{"formula": "B2 AlRu", "xc": "DFT-PBE", "stiffness matrix element C44 [GPa]": 127.5}